DFT results

According to rev-vdW-DF2, Cs2Ta3I9 (C2/m) (remark: the crystal is unstable) has a ΔE for release of solid I of 0.62 eV per I atom.
At the r2SCAN+rVV10 level, Lu6PtI10 (P-1) shows a ΔE for release of solid I of 2.06 eV per I atom and a mass of iodine liberated in step 1 relative to initial sample mass of 50.5 %.